Computed values

[MACE-MPA-0 (machine-learned potential)] Sc₃CuO₆ (P-1), under biaxial strain of +3% in the (010) plane: energy relative to the unstrained cell = 18.81 meV/atom, mean in-plane stress, positive in tension = 8.591 GPa
[PBEsol] CaPb₂SnTe₄ (P4/mmm), under biaxial strain of -1.2% in the (001) plane: energy relative to the unstrained cell = 3.898 meV/atom, mean in-plane stress, positive in tension = -1.656 GPa
[MACE-MPA-0 (machine-learned potential)] PbCd₃S₄ (Cm), under biaxial strain of +3% in the (100) plane: energy relative to the unstrained cell = 8.145 meV/atom, mean in-plane stress, positive in tension = 1.422 GPa
[r2SCAN] MgO, uniaxial strain ∥ [111]: +1%: energy relative to the unstrained cell = 0.950 meV/atom, uniaxial stress, positive in tension = 3.641 GPa